Os monomer at an A step, the kind with square microfacets, on Os(0001) / r2SCAN+rVV10 (remark: this method missed its lab check on barriers) / step-descent barrier by hopping, from the upper step edge: 1.067 eV / ESB for a descending hop (descent transition state relative to terrace transition state): -0.061 eV
a single Mo adatom at a close-packed step, with Co in every second site of its edge, of Mo(110) / RPBE (remark: the same calculation in r2SCAN+rVV10 missed its lab check on barriers; the added element's arrangement is assumed) / step-descent barrier by hopping, from the upper step edge: 0.915 eV / ESB for a descending hop (descent transition state relative to terrace transition state): 0.781 eV
a single Bi adatom at a B step (with a triangular microfacet) of Pd(111) / r2SCAN+rVV10 (remark: this method missed its lab check on barriers; the program warned about an electronic state; the slab's magnetism may be an artefact) / step-descent barrier by hopping, from the upper step edge: 0.891 eV / ESB for a descending hop (descent transition state relative to terrace transition state): 0.841 eV